r2SCAN meta-GGA predicts that Ba2CeBe2P4 (C2/m, #12) has a minimum beryllium–phosphorus bond distance d_min of 2.23 Å, a minimum cerium–phosphorus bond distance d_min of 2.80 Å and a minimum barium–phosphorus bond distance d_min of 3.21 Å. r2SCAN meta-GGA gives Ba2LaNbO6 (I4/m) a minimum niobium–oxygen bond distance d_min of 2.00 Å, a minimum lanthanum–oxygen bond distance d_min of 2.38 Å and a minimum barium–oxygen bond distance d_min of 2.78 Å. r2SCAN meta-GGA gives YNb2Mn9 (C2/m, #12) a shortest Mn–Mn bond length of 2.44 Å, a minimum niobium–manganese bond distance d_min of 2.87 Å and a minimum yttrium–manganese bond distance d_min of 2.95 Å. r2SCAN+U predicts that Fe3Cr2Sb(PO4)6 (P1, #1) has a minimum phosphorus–oxygen bond distance d_min of 1.50 Å, a minimum iron–oxygen bond distance d_min of 1.92 Å, a minimum antimony–oxygen bond distance d_min of 1.92 Å and a minimum chromium–oxygen bond distance d_min of 2.07 Å. r2SCAN+rVV10 gives Tl3La2ScS6 (C2/m, #12) a minimum scandium–sulfur bond distance d_min of 2.63 Å, a minimum lanthanum–sulfur bond distance d_min of 2.87 Å and a minimum thallium–sulfur bond distance d_min of 3.16 Å. r2SCAN meta-GGA gives Sm3DyN4 (Pm-3m) a minimum dysprosium–nitrogen bond distance d_min of 2.51 Å and a minimum samarium–nitrogen bond distance d_min of 2.51 Å. r2SCAN meta-GGA predicts that Hf6Fe5Ga (Immm, #71) has a minimum hafnium–iron bond distance d_min of 2.71 Å and a minimum hafnium–gallium bond distance d_min of 2.79 Å. r2SCAN meta-GGA predicts that HfPd5Sn (P4/mmm, #123) has a minimum palladium–tin bond distance d_min of 2.68 Å, a minimum hafnium–palladium bond distance d_min of 2.79 Å and a shortest Pd–Pd bond length of 2.79 Å.